Crystal	Symmetry	System	Functional	Remark	Result
CrF₅ (100)	Pbcm	terminated by F over F and Cr, from the bulk band edges	HSE06	-	VBM depth below vacuum 10.97 eV
NaLaGa₄S₈	Fddd	Ga-on-La antisite (GaLa), site 8b at 0.12 0.12 0.62, in the growth that favours it most	r2SCAN with HSE06 band edges	further charges may be stable	formation energy in the +4 charge state with the Fermi level at the valence band maximum 0.09 eV; formation energy in the +2 charge state with the Fermi level at the valence band maximum 0.59 eV; formation energy in the 0 charge state with the Fermi level at the valence band maximum 2.40 eV; formation energy in the -1 charge state with the Fermi level at the valence band maximum 4.16 eV; formation energy in the -2 charge state with the Fermi level at the valence band maximum 5.97 eV
CsTbZnSe₃	Cmcm	Zn vacancy (VZn)	r2SCAN+rVV10 with HSE06 band edges	-	zero-phonon line for electron capture in charge state -1 1.94 eV; Franck–Condon relaxation energy on electron trapping by the -1 charge state 0.63 eV; mean energy of the phonons coupled to electron capture by a center of charge -1 15 meV; lower bound to the Huang-Rhys S factor for electron capture at a centre in charge state -1 41.1; classical ΔEb for nonradiative electron capture at charge -1 0.68 eV; vertical emission energy for radiative electron capture by the -1 state 1.31 eV
Fe₃GaGe₂ (0001)	P6/mmm	terminated by a half layer of Ge over Fe₃Ga	r2SCAN	-	work function φ 5.09 eV
SrAlNbO₅ (102̄)	C2/c	terminated by 2 O over SrAlNbO, from the bulk band edges	HSE06	-	VBM depth below vacuum 7.73 eV
La₃NiIr₂Zn₃ (0001)	P6̄2m	terminated by Ir₂Zn₃ over La₃Ni	r2SCAN	-	work function φ 4.30 eV
Mg4Nb2O9	P-3c1	(10-11) surface, ending in O (out of 3 O) over Mg (out of Mg2Nb), O (out of 3 O), 2 O (out of 3 O), MgNb (out of Mg2Nb), 2 O (out of 3 O) and Mg2Nb	r2SCAN	-	surface energy 1.36 J/m2
Cs₂LiAlP₂	Ibam	-	r2SCAN+rVV10	The free layer's ionisation energy lies outside the usual range, so it may be wrong	calculated single-layer band gap 0.34 eV; calculated lowest single-layer direct bandgap 0.52 eV
BiMg₂O₂(PO₄)	Pnma	Bi vacancy (VBi)	r2SCAN with HSE06 band edges	-	number of unpaired electrons in the -2 charge state 1; number of unpaired electrons in the -3 charge state 0.00
Ag2Mo2O7	P-1	interstitial O	r2SCAN with HSE06 band edges	-	(2+/+) thermodynamic transition level above the valence band edge 0.54 eV; (2+/+) thermodynamic transition level below the conduction band edge 2.54 eV; (+/0) thermodynamic transition level above the valence band edge 0.90 eV; (+/0) thermodynamic transition level below the conduction band edge 2.19 eV; (0/2-) thermodynamic transition level above the valence band edge 1.44 eV; (0/2-) thermodynamic transition level below the conduction band edge 1.65 eV
AgGeNbO₅ (110)	C2/c	terminated by O over AgGeO, from the bulk band edges	HSE06	-	electron affinity χ 4.05 eV
rocksalt CaSe (210)	-	terminated by CaSe over CaSe	r2SCAN+rVV10	-	surface energy 0.84 J/m2
chalcopyrite CdSnSb₂ (101)	-	terminated by a half layer of Cd over Sb and Sn	r2SCAN+rVV10	-	work function φ 4.75 eV
CaV3O8	C2/m	(101) surface, ending in O over O and 2 O	r2SCAN+U	-	calculated surface electronic gap 0.95 eV
La2Zn2O5	Pnma	Mg on La's site	r2SCAN with HSE06 band edges	-	(0/-) thermodynamic transition level above the valence band edge 0.02 eV; (0/-) thermodynamic transition level below the conduction band edge 3.38 eV
CuCr2O4	I41/amd	(001) surface, ending in Cr2O4 over Cu	r2SCAN	-	work function φ 5.21 eV